Computed values

AcRuO4Cl [C2/m] by r²SCAN -> energy above hull 49 meV/atom, cohesive energy 5.19 eV/atom, density 4.92 g/cm³, formation energy with spin-orbit coupling -1.977 eV/atom